compound & symmetry & case & theory & D(E) averaged from about 0.4 eV below to about 0.4 eV above EF [states/eV per atom] \\
\hline
triclinic Zr6RuS & P-1 & - & HSE06 hybrid DFT & 0.496 \\
D022 NbPd3 & - & Re_{Nb}, 1 in 9 & SOGGA11 & 0.564 \\
tetragonal Zr4NiCu & P4/mcc & neutral V_{Zr}, 24-atom cell & DFT (PBEsol) & 1.102 \\
TaMo3S4Se4 & - & P substituting for S (site 2 of 4) in a sheet, 1 in 12 & r2SCAN+SOC & 0.350 \\